Simulation summary

With r²SCAN+rVV10 and r²SCAN, we obtain for C2H9Ag2N2S3Sb (Pc, no. 7) (remark: signs depend on the cell's orientation) a piezoelectric polarisation per unit strain, e31 of -0.10 C/m2, a piezoelectric polarisation per unit strain, e32 of -0.05 C/m2, a piezoelectric polarisation per unit strain, e33 of -0.24 C/m2 and a piezoelectric polarisation per unit strain, e35 of 0.01 C/m2.
With r²SCAN+rVV10 and r²SCAN, we obtain for TiP2S6 (R3) (remark: signs depend on the cell's orientation) a piezoelectric polarisation per unit strain, e11 of 0.00 C/m2, a piezoelectric polarisation per unit strain, e14 of 0.05 C/m2, a piezoelectric polarisation per unit strain, e15 of 0.04 C/m2, a piezoelectric polarisation per unit strain, e22 of 0.03 C/m2, a piezoelectric polarisation per unit strain, e31 of -0.01 C/m2 and a piezoelectric polarisation per unit strain, e33 of 0.01 C/m2.
With r²SCAN+U and HSE06, we obtain for vanadium(IV) oxyfluoride (P1, no. 1) (remark: signs depend on the cell's orientation) a piezoelectric polarisation per unit strain, e31 of 0.02 C/m2, a piezoelectric polarisation per unit strain, e32 of -0.10 C/m2, a piezoelectric polarisation per unit strain, e33 of -0.07 C/m2, a piezoelectric polarisation per unit strain, e34 of 0.12 C/m2, a piezoelectric polarisation per unit strain, e35 of 0.51 C/m2 and a piezoelectric polarisation per unit strain, e36 of 0.43 C/m2.
With r2SCAN, we obtain for Hg2GeSiP4 (I-4, no. 82) (remark: signs depend on the cell's orientation) a piezoelectric polarisation per unit strain, e14 of 0.25 C/m2, a piezoelectric polarisation per unit strain, e15 of 0.01 C/m2, a piezoelectric polarisation per unit strain, e31 of -0.02 C/m2 and a piezoelectric polarisation per unit strain, e36 of -0.27 C/m2.
With r2SCAN, we obtain for Ag2CuPO4 (P1, no. 1) (remark: signs depend on the cell's orientation) a piezoelectric polarisation per unit strain, e21 of 0.43 C/m2, a piezoelectric polarisation per unit strain, e22 of 0.64 C/m2, a piezoelectric polarisation per unit strain, e23 of 0.65 C/m2, a piezoelectric polarisation per unit strain, e24 of 0.16 C/m2, a piezoelectric polarisation per unit strain, e25 of -0.47 C/m2 and a piezoelectric polarisation per unit strain, e26 of 0.20 C/m2.
Calculations on Bi6CoO8(SO4)2 (C2, no. 5) with r²SCAN+U and HSE06 (remark: signs depend on the cell's orientation) yield a piezoelectric polarisation per unit strain, e14 of 0.11 C/m2, a piezoelectric polarisation per unit strain, e16 of 0.04 C/m2, a piezoelectric polarisation per unit strain, e21 of 0.31 C/m2, a piezoelectric polarisation per unit strain, e22 of 1.35 C/m2, a piezoelectric polarisation per unit strain, e23 of 0.60 C/m2 and a piezoelectric polarisation per unit strain, e25 of 0.16 C/m2.
With r2SCAN, we obtain for AgZn2GaS4 (I-42m) (remark: signs depend on the cell's orientation) a piezoelectric polarisation per unit strain, e14 of -0.17 C/m2 and a piezoelectric polarisation per unit strain, e36 of -0.09 C/m2.
With r²SCAN+rVV10 and r²SCAN, we obtain for HgCd3S4 (P-43m, no. 215) (remark: signs depend on the cell's orientation) a piezoelectric polarisation per unit strain, e14 of 0.43 C/m2.
With r²SCAN+rVV10 and r²SCAN, we obtain for BaTeS2 (Imm2, no. 44) (remark: signs depend on the cell's orientation) a piezoelectric polarisation per unit strain, e15 of -0.01 C/m2, a piezoelectric polarisation per unit strain, e24 of 0.17 C/m2, a piezoelectric polarisation per unit strain, e31 of -0.29 C/m2, a piezoelectric polarisation per unit strain, e32 of 0.61 C/m2 and a piezoelectric polarisation per unit strain, e33 of 0.22 C/m2.
With r²SCAN+U and HSE06, we obtain for brownmillerite-type Ca2Cr2O5 (remark: signs depend on the cell's orientation) a piezoelectric polarisation per unit strain, e15 of -0.27 C/m2, a piezoelectric polarisation per unit strain, e24 of -0.05 C/m2, a piezoelectric polarisation per unit strain, e31 of -0.57 C/m2, a piezoelectric polarisation per unit strain, e32 of -0.25 C/m2 and a piezoelectric polarisation per unit strain, e33 of 0.22 C/m2.
With r²SCAN+rVV10 and r²SCAN, we obtain for Bi3AsTe6 (R3m, no. 160) (remark: signs depend on the cell's orientation) a piezoelectric polarisation per unit strain, e15 of 0.77 C/m2, a piezoelectric polarisation per unit strain, e22 of -1.12 C/m2, a piezoelectric polarisation per unit strain, e31 of 0.01 C/m2 and a piezoelectric polarisation per unit strain, e33 of 0.17 C/m2.
Calculations on SrAu2GeSe4 (I222, no. 23) with r²SCAN+rVV10 and r²SCAN (remark: signs depend on the cell's orientation) yield a piezoelectric polarisation per unit strain, e14 of 0.40 C/m2, a piezoelectric polarisation per unit strain, e25 of 0.11 C/m2 and a piezoelectric polarisation per unit strain, e36 of 0.97 C/m2.